PBEsol+SOC predicts that diiron silicide (#164) has an average DOS within approximately ±0.2 eV of the Fermi level of 0.586 states/eV per atom, a maximum local spin moment of 2.516 μ_B and a magnitude of the largest atomic orbital magnetic moment of 0.044 μ_B. rev-vdW-DF2 gives MgScCuP2 (#156) an average DOS within approximately ±0.2 eV of the Fermi level of 0.078 states/eV per atom. vdW-DF3-opt2 gives Y2CuZnAs2O2 (P-4m2) an average DOS within approximately ±0.2 eV of the Fermi level of 0.191 states/eV per atom. r²SCAN+rVV10 predicts that ZrHfS3Te (#156) (-1% biaxial strain in the (0001) plane) has an average DOS within approximately ±0.2 eV of the Fermi level of 0.235 states/eV per atom, a strain-induced change in total energy of 2.325 meV per atom and a mean in-plane stress σ_∥ (positive = tensile) of -1.292 GPa. DFT-PBEsol predicts that Sc2Zr2CoNiZn2 (I4mm) (at 4 GPa) (remark: doubtful: the average over energy may be far from the value at the Fermi level itself, and can even change the other way) has an average DOS within approximately ±0.2 eV of the Fermi level of 0.825 states/eV per atom. DFT-PBEsol predicts that CrPd4 (#87) (remark: not the ground state) has an average DOS within approximately ±0.2 eV of the Fermi level of 1.290 states/eV per atom, a spin polarization near the Fermi level of 57.99 %, an isotropic shear modulus μ (Hill approximation) of 62.74 GPa, a Young's modulus E in the Hill approximation of 169.3 GPa, a C11 of 259.1 GPa and a C12 of 141.5 GPa. DFT (r2SCAN) predicts that TiBiS2 (#187) (+5.4% shear strain between [11-20] and [0001]) has an average DOS within approximately ±0.2 eV of the Fermi level of 0.279 states/eV per atom, an average v_F of 7.112 10⁵ m/s, a spin polarization near the Fermi level of 7.06 %, a maximum local spin moment of 0.696 μ_B, a strain-induced change in total energy of 1.576 meV per atom and a shear stress τ of 0.449 GPa. WC gives HfTiAg (#129) an average DOS within approximately ±0.2 eV of the Fermi level of 0.710 states/eV per atom. DFT-PBEsol gives Ru5Pt (#187) an average DOS within approximately ±0.2 eV of the Fermi level of 0.908 states/eV per atom, an isotropic shear modulus μ (Hill approximation) of 170.5 GPa, a Young's modulus E in the Hill approximation of 437.0 GPa, a C11 of 589.9 GPa, a C12 of 206.8 GPa and a C13 of 198.9 GPa. AM05 gives La3FeGe (#99) (on the lattice of La3FeSn) an average DOS within approximately ±0.2 eV of the Fermi level of 0.547 states/eV per atom. hybrid DFT (HSE06) gives V2Ir3Sn (P4/mmm) an average DOS within approximately ±0.2 eV of the Fermi level of 0.607 states/eV per atom. hybrid DFT (HSE06) gives MgYNi2Bi2 (#164) an average DOS within approximately ±0.2 eV of the Fermi level of 0.326 states/eV per atom, an isotropic shear modulus μ (Hill approximation) of 30.61 GPa, a Young's modulus E in the Hill approximation of 81.90 GPa, a C11 of 143.7 GPa, a C12 of 81.78 GPa and a C13 of 52.72 GPa. DFT-PBEsol predicts that Fe3CoPd2 (#123) (on the lattice of Fe3CoNi2) has an average DOS within approximately ±0.2 eV of the Fermi level of 1.144 states/eV per atom, a spin polarization near the Fermi level of 25.81 % and a maximum local spin moment of 2.601 μ_B. DFT-PBEsol gives Pt3Pd3Ge2Si (#38) an average DOS within approximately ±0.2 eV of the Fermi level of 0.257 states/eV per atom, an isotropic shear modulus μ (Hill approximation) of 52.76 GPa, a Young's modulus E in the Hill approximation of 145.8 GPa, a polycrystalline Poisson's ratio ν (Hill average) of 0.382, an aggregate compressional wave velocity V_P of 4.507 km/s and a shear sound speed (polycrystalline) of 1.970 km/s. optB88-vdW predicts that CaRu2GeAs (#107) (+1% biaxial strain in the (100) plane) has an average DOS within approximately ±0.2 eV of the Fermi level of 0.578 states/eV per atom, a strain-induced change in total energy of 1.935 meV per atom and a mean in-plane stress σ_∥ (positive = tensile) of 1.625 GPa. DFT (r2SCAN) gives Nb2Ti2CN3 (#6) (on the lattice of Nb2W2CN3) an average DOS within approximately ±0.2 eV of the Fermi level of 0.391 states/eV per atom, a spin polarization near the Fermi level of 27.66 % and a maximum local spin moment of 0.528 μ_B. DFT-PBEsol predicts that ScGa3N3As (#156) has an average DOS within approximately ±0.2 eV of the Fermi level of 0.079 states/eV per atom, an isotropic shear modulus μ (Hill approximation) of 48.88 GPa, a Young's modulus E in the Hill approximation of 129.7 GPa, a C11 of 195.2 GPa, a C12 of 97.30 GPa and a C13 of 86.26 GPa. DFT-PBEsol predicts that Hf2Zr2CN3 (#123) (on the lattice of Hf2Nb2CN3) has an average DOS within approximately ±0.2 eV of the Fermi level of 0.258 states/eV per atom. hybrid DFT (HSE06) gives TaCu3Al2 (P4/mmm) an average DOS within approximately ±0.2 eV of the Fermi level of 0.212 states/eV per atom. rev-vdW-DF2 predicts that Ta2HfB6 (#191) has an average DOS within approximately ±0.2 eV of the Fermi level of 0.265 states/eV per atom. DFT (r2SCAN) gives SrCaAg2Ga2 (#164) an average DOS within approximately ±0.2 eV of the Fermi level of 0.616 states/eV per atom. DFT (r2SCAN) predicts that Ni2PdSn (#63) has an average DOS within approximately ±0.2 eV of the Fermi level of 0.495 states/eV per atom. MS0 gives Ta3Al2 (#127) an average DOS within approximately ±0.2 eV of the Fermi level of 0.308 states/eV per atom. DFT (LDA) predicts that Pd5GeSi4 (#123) (on the lattice of Ru5GeSi4) (remark: doubtful) has an average DOS within approximately ±0.2 eV of the Fermi level of 0.314 states/eV per atom. r²SCAN+D3(BJ)-ATM predicts that Sc2O (I41/amd) has an average DOS within approximately ±0.2 eV of the Fermi level of 0.578 states/eV per atom. r²SCAN+SOC gives LaCd2SnGe (#107) an average DOS within approximately ±0.2 eV of the Fermi level of 0.337 states/eV per atom. DFT-PBEsol predicts that Ga4Si (#87) has an average DOS within approximately ±0.2 eV of the Fermi level of 0.392 states/eV per atom, a free-carrier plasma energy averaged over all directions of 12.19 eV, an unscreened plasma energy in the basal plane of 12.54 eV, a Drude plasma energy ħω_p along the c axis of 11.47 eV, a bulk resistivity × MFP, directional mean of 5.344 10⁻¹⁶ Ω m² and a resistivity–mean free path product in the basal plane of 5.071 10⁻¹⁶ Ω m². DFT (LDA) predicts that LiSr2NS (#123) (on the lattice of LiCa2NS) has an average DOS within approximately ±0.2 eV of the Fermi level of 0.136 states/eV per atom. DFT (r2SCAN) predicts that Ba2CuSe3 (#71) has an average DOS within approximately ±0.2 eV of the Fermi level of 0.121 states/eV per atom. HSE12s+SOC gives InCu3O2 (#166) an average DOS within approximately ±0.2 eV of the Fermi level of 0.032 states/eV per atom. MS1 predicts that CdMoN2 (P63mc) has an average DOS within approximately ±0.2 eV of the Fermi level of 0.139 states/eV per atom. PBEsol+SOC predicts that Zr2Cu2GaAl (#187) (on the lattice of Zr2Pt2GaAl) has an average DOS within approximately ±0.2 eV of the Fermi level of 0.744 states/eV per atom.